When Sr2HfSnO6 (space group I4/m) (at 6 GPa) is calculated with r²SCAN, the calculated bandgap is 5.3 eV.
When Ge4InBi3Te10 (space group Pm, monoclinic) is calculated with PET-MAD-S 1.6 (machine-learned potential) (remark: without LO-TO splitting), the highest Γ-point phonon frequency is 167 1/cm.